Crystal	Symmetry	Method	Isotropic shear modulus μ (Hill approximation) [GPa]	Hill-averaged Young's modulus [GPa]	Elastic stiffness coefficient c11 [GPa]	Elastic stiffness coefficient c12 [GPa]	Elastic stiffness coefficient c13 [GPa]	Elastic stiffness coefficient c33 [GPa]
IrRuNi₄Al₆	I4mm	PET-OMat-S (machine-learned potential)	76.48	200.2	297.0	72.33	154.7	215.9
Sr₂ScPt₄Ga₃	P4̄m2	SevenNet-l3i5 (machine-learned potential)	18.90	53.16	110.9	73.23	91.06	138.8